DFT results

Gd3H2O2Cl2 (space group P-3m1) was studied in DFT-PBE, where its energy of formation equals -2.2 eV/atom.
Na4Lu3FeO8 (space group C2/m) was studied in r2SCAN+U, where its energy of formation equals -2.8 eV/atom.
UTa5Ga4 (space group P4/m) was studied in DFT-r2SCAN, where its energy of formation equals -0.2 eV/atom.
Mn3ZnC (space group Pm-3m) was studied in DFT-r2SCAN, where its energy of formation equals -0.1 eV/atom.
LuOI (space group P4/nmm) was studied in r2SCANh, where its energy of formation equals -3.0 eV/atom.
hexagonal Tm(OH)3 was studied in optB86b-vdW, where its energy of formation equals -2.1 eV/atom.
RbYS2 (space group P-6m2) was studied in DFT-HSE06, where its energy of formation equals -2.0 eV/atom.
Within DFT-r2SCAN, NbMoB2 (space group Amm2) is found to have an energy of formation of -0.7 eV/atom.
Cs2HgPdCl6 (space group I4/mmm) was studied in DFT-HSE06, where its energy of formation equals -1.3 eV/atom.
Within DFT-r2SCAN, ScCoSi (space group P-62m) is found to have an energy of formation of -0.6 eV/atom.
In experiments on UO3 (γ), the formation enthalpy is -1223.8 kJ/mol (298.15 K). UO3 (space group P2/m) was studied in DFT-r2SCAN, where its energy of formation equals -3.2 eV/atom.
Tl2AuCrF6 (space group Fm-3m) was studied in r2SCAN+U, where its energy of formation equals -2.1 eV/atom.
Within DFT-PBE, Cs3K3BiAs (space group P-6m2) is found to have an energy of formation of -0.3 eV/atom.
Within DFT-PBE, CaCuP (space group P63/mmc) is found to have an energy of formation of -0.9 eV/atom.
RaThBr6 (space group C2/m) was studied in r2SCAN+rVV10, where its energy of formation equals -2.1 eV/atom.
Within DFT-r2SCAN, Dy2ScS3 (space group I4/mmm) is found to have an energy of formation of -2.2 eV/atom.